DFT results

V3B2 (P4/mbm), Br at the B position (Br_B), 1 out of 12 by r2SCAN+SOC → substitution energy 5.12 eV
Bi3Sb3Se2Te7 (P3m1), S substituting for Te (site 7 of 7), 1 in 21 by HSE06+D3(BJ) (remark: doubtful: it includes the strain energy of another functional's geometry) → substitution energy -0.18 eV
Y3Rh9Sn3Si2 (P-62m), Sc at the Y position (Sc_Y), 1 out of 6 by r2SCAN+SOC (remark: doubtful: it includes the strain energy of another functional's geometry) → substitution energy 0.20 eV
NbCo2Al3 (P4/mmm), Cd at the Al position (Cd_Al) (8-fold site), 1 out of 12 by r2SCAN+rVV10 → substitution energy 2.53 eV